Computed values

a 4-atom Rh cluster on hydroxylated monoclinic HfO2(-111), with 2.3 terminal OH and 2.3 bridging OH per nm², unreacted with the surface; r²SCAN+rVV10 (remark: this method missed its lab check; rests on an intact structure that is metastable against reacting with the surface; the flat form isn't level); energy of the heaped or upright form less the flat-lying form -0.69 eV
Fe_4 on single-layer MoSe2, before reaction with the surface; rev-vdW-DF2 (remark: the same calculation in r2SCAN+rVV10 missed its lab check; rests on an intact structure that is metastable against reacting with the surface; the flat form isn't level); energy of the heaped or upright form less the flat-lying form -0.58 eV
5-atom antimony cluster on oxygen-covered W(110) (1/2 monolayer, three-fold hollows, 2×1), before reaction with the surface; RPBE (remark: the same calculation in r2SCAN+rVV10 missed its lab check; the flat form isn't level); energy of the heaped or upright form less the flat-lying form 0.70 eV
clean m-ZrO2(-111) surface with an adsorbed Co_5 cluster, before reaction with the surface; rev-vdW-DF2 (remark: the same calculation in r2SCAN+rVV10 missed its lab check; the flat form isn't level); energy of the heaped or upright form less the flat-lying form -0.23 eV
Ta_2 cluster on uncovered β-Si3N4(0001), before reaction with the surface; PBEsol (remark: the same calculation in r2SCAN+rVV10 missed its lab check; an atom lies within the surface; the surface is metastable, as it has a lower form; the flat form isn't level); energy of the heaped or upright form less the flat-lying form 0.04 eV